According to MACE-MPA-0+D3(BJ) (machine-learned potential), Mg₂Si₂GeO₈ [C2, #5] has a G_VRH of 68.95 GPa, a VRH-averaged elastic modulus E of 182.9 GPa, a Hill-averaged Poisson ratio of 0.326, a polycrystalline longitudinal sound velocity of 8.066 km s⁻¹, a S-wave velocity of the polycrystalline material of 4.097 km s⁻¹ and a θD from the mean sound velocity of 645.6 K.
According to PBEsol, CdAg₂GeSe₂Te₂ [Fmm2, #42] has a G_VRH of 14.16 GPa, a VRH-averaged elastic modulus E of 38.86 GPa, a Hill-averaged Poisson ratio of 0.372, a polycrystalline longitudinal sound velocity of 3.416 km s⁻¹, a S-wave velocity of the polycrystalline material of 1.542 km s⁻¹ and a θD from the mean sound velocity of 169.8 K.
According to PET-OMat-S (machine-learned potential), SrGdZn2Ga2 [P-3m1] has a G_VRH of 31.66 GPa, a VRH-averaged elastic modulus E of 77.53 GPa, a C11 of 115.8 GPa, a C12 of 21.47 GPa, a C13 of 25.49 GPa and a C33 of 61.44 GPa.
According to PET-OMat-S+D3(BJ) (machine-learned potential), Mg₄PbSe₅ [Imm2, #44] has a G_VRH of 7.46 GPa, a VRH-averaged elastic modulus E of 21.00 GPa, a Hill-averaged Poisson ratio of 0.407, a polycrystalline longitudinal sound velocity of 3.401 km s⁻¹, a S-wave velocity of the polycrystalline material of 1.345 km s⁻¹ and a θD from the mean sound velocity of 149.1 K.
At the SevenNet-0 (machine-learned potential) level, TaVMg₂N₄ [P2/m, #10] shows a G_VRH of 64.55 GPa, a VRH-averaged elastic modulus E of 174.5 GPa, a Hill-averaged Poisson ratio of 0.351, a polycrystalline longitudinal sound velocity of 6.426 km s⁻¹, a S-wave velocity of the polycrystalline material of 3.075 km s⁻¹ and a θD from the mean sound velocity of 474.2 K.
According to SevenNet-0 (machine-learned potential), Ni₂PtHf [P4/mmm, #123] has a G_VRH of 59.93 GPa, a VRH-averaged elastic modulus E of 161.7 GPa, a C11 of 277.9 GPa, a C12 of 173.5 GPa, a C13 of 124.7 GPa and a C33 of 226.1 GPa.
At the PBEsol level, Cu2InAlO4 [C2/m] shows a G_VRH of 54.08 GPa, a VRH-averaged elastic modulus E of 145.2 GPa, a Hill-averaged Poisson ratio of 0.342, a polycrystalline longitudinal sound velocity of 6.206 km s⁻¹ and a S-wave velocity of the polycrystalline material of 3.039 km s⁻¹.
According to PET-OMat-S (machine-learned potential), AlGa₂PAs₂ [Cm, #8] has a G_VRH of 41.45 GPa, a VRH-averaged elastic modulus E of 102.9 GPa, a Hill-averaged Poisson ratio of 0.242, a Vickers hardness predicted by an empirical model of 6.258 GPa, a polycrystalline longitudinal sound velocity of 5.363 km s⁻¹ and a S-wave velocity of the polycrystalline material of 3.129 km s⁻¹.
At the MACE-MPA-0 (machine-learned potential) level, MgCdZn2Se4 [R3m] shows a G_VRH of 18.50 GPa, a VRH-averaged elastic modulus E of 49.15 GPa, a C11 of 74.94 GPa, a C12 of 37.21 GPa, a C13 of 29.69 GPa and a C33 of 86.20 GPa.
According to PBEsol, AuAsO₄ [I-4, #82] has a G_VRH of 33.22 GPa, a VRH-averaged elastic modulus E of 82.13 GPa, a C11 of 178.1 GPa, a C12 of -34.34 GPa and a C13 of 37.57 GPa.
At the PET-OMAD-S+D3(BJ) (machine-learned potential) level, BiY₃S₄Se₂ [Pm, #6] shows a G_VRH of 23.63 GPa, a VRH-averaged elastic modulus E of 60.24 GPa, a maximum zone-centre phonon frequency ω_max of the modelled cell of 298.1 cm^-1, a mixing energy relative to Bi₂S₂Se and Y₂S₂Se in the R-3m structure of 14.39 meV atom⁻¹ and a Hill-averaged Poisson ratio of 0.275.
At the SevenNet-l3i5 (machine-learned potential) level, Ru₅GeSi₄ [P4/mmm, #123] shows a G_VRH of 51.42 GPa, a VRH-averaged elastic modulus E of 144.7 GPa, a C11 of 365.0 GPa, a C12 of 215.2 GPa, a C13 of 220.4 GPa and a C33 of 308.4 GPa.
According to PET-OMAD-S (machine-learned potential), CuAl2Se4 [I-42m] has a G_VRH of 14.65 GPa, a VRH-averaged elastic modulus E of 39.24 GPa, a C11 of 56.87 GPa, a C12 of 44.74 GPa, a C13 of 28.05 GPa and a C33 of 53.70 GPa.
According to PET-OMat-S (machine-learned potential), Al₆Cd₂ZnW₃ [Fmmm, #69] has a G_VRH of 94.01 GPa, a VRH-averaged elastic modulus E of 228.1 GPa, a maximum zone-centre phonon frequency ω_max of the modelled cell of 364.1 cm^-1, a mixing energy relative to WZnAl₂ and WCdAl₂ in the I4/mmm structure of 10.64 meV atom⁻¹, a Hill-averaged Poisson ratio of 0.213 and a polycrystalline longitudinal sound velocity of 5.465 km s⁻¹.
According to MACE-MPA-0 (machine-learned potential), InHg₂CuS₄ [Cm, #8] has a G_VRH of 16.98 GPa, a VRH-averaged elastic modulus E of 45.79 GPa, a Hill-averaged Poisson ratio of 0.348, a polycrystalline longitudinal sound velocity of 3.476 km s⁻¹, a S-wave velocity of the polycrystalline material of 1.678 km s⁻¹ and a θD from the mean sound velocity of 193.7 K.
At the MACE-MPA-0 (machine-learned potential) level, Na2Be2AsP [Imma] shows a G_VRH of 31.22 GPa, a VRH-averaged elastic modulus E of 77.09 GPa, a maximum zone-centre phonon frequency ω_max of the modelled cell of 535.4 cm^-1, a mixing energy relative to NaBeP and NaBeAs in the P4/nmm structure of 1.912 meV atom⁻¹, a Hill-averaged Poisson ratio of 0.235 and a polycrystalline longitudinal sound velocity of 5.651 km s⁻¹.